Simulation summary

According to PW91, MoTaMg2O6 in #146 (remark: not the ground state) has a largest local spin magnetic moment μ_spin of 2.266 μ_B.
According to DFT (r2SCAN), CoCO3 in R-3c (remark: not the ground state) has a largest local spin magnetic moment μ_spin of 2.713 μ_B.
At the DFT (PBEsol) level, In_Cd in ordered Mg0.75Cd0.25S in #160 (1-in-4 doping, with -1.5% equibiaxial strain parallel to (111)) shows a largest local spin magnetic moment μ_spin of 0.233 μ_B.
According to DFT (r2SCAN), the (001) facet of stranskiite (Zn2CuAs2O8) (thickness t = 18.8 Å) has a largest local spin magnetic moment μ_spin of 0.688 μ_B.
According to DFT (PBEsol), W_In in InAlO3 in #161 (1 out of 8) (remark: doubtful) has a largest local spin magnetic moment μ_spin of 1.258 μ_B.
According to DFT (PBEsol), a (100)-oriented orthorhombic MnYO3 surface in #62 (thickness t = 8.4 Å) has a largest local spin magnetic moment μ_spin of 3.055 μ_B.
At the revTPSS level, AlFeBi2O6 in #146 shows a largest local spin magnetic moment μ_spin of 3.988 μ_B.
According to DFT (r2SCAN), neutral Vac_Ba in SnTiBa2O6 in #225 (calculated in a cell of 30 atoms) has a largest local spin magnetic moment μ_spin of 0.141 μ_B.